Computed values

r2SCAN run on CaF2 in Fm-3m, Br on F's site (remark: this charge state isn't settled) finished: Q_Bader(Br), q = +4 = 1.49 e
r2SCAN run on 3C-gallium phosphide, Br_P defect finished: Q_Bader(Br), q = +2 = -0.55 e, Q_Bader(Br), q = +1 = -0.57 e, Q_Bader(Br), q = 0 = -0.57 e
r2SCAN run on wurtzite InN in P63mc, Br on N's site finished: Q_Bader(Br), q = +2 = -0.59 e